crystal & space group & case & theory & result \\
\hline
orthorhombic ordered Cd$_{0.25}$Zn$_{0.75}$S$_{0.5}$Se$_{0.5}$ & Pmm2 & - & rev-vdW-DF2 & theoretical minimum direct band gap 1.040 eV \\
orthorhombic Au$_6$InSn & Cmmm & +2.25% shear strain between [100] and [010] & DFT-r2SCAN & mean nearest-neighbour distance 2.802 Å; d$_{min}$(Sn–first shell) 2.837 Å; d$_{max}$ from Sn to its first coordination shell 3.013 Å \\